First-principles data

HfO2(100) [Pca21]/Ni(100) [Fm-3m] junction by r2SCAN+rVV10 (remark: an idealized interface; this method failed its lab check) → inverse interface capacitance 1/Ci (ions frozen) -0.3 m²/F, additional equivalent oxide thickness (EOT) with clamped ions -0.1 Å
SrF2(111) [Fm-3m]/Rh(111) [Fm-3m] junction by r2SCAN+rVV10 (remark: an idealized interface; this method failed its lab check) → inverse interface capacitance 1/Ci (ions frozen) 0.2 m²/F, additional equivalent oxide thickness (EOT) with clamped ions 0.1 Å
Al2O3(01-12) [R-3c]/MoO2(001) [P42/mnm] junction by r2SCAN+rVV10 (remark: an idealized interface; this method failed its lab check) → inverse interface capacitance 1/Ci (ions frozen) 2.7 m²/F, additional equivalent oxide thickness (EOT) with clamped ions 0.9 Å
Al2O3(0001) [R-3c]/Pd(111) [Fm-3m] junction by r2SCAN+rVV10 (remark: an idealized interface; this method failed its lab check) → inverse interface capacitance 1/Ci (ions frozen) -2.2 m²/F, additional equivalent oxide thickness (EOT) with clamped ions -0.7 Å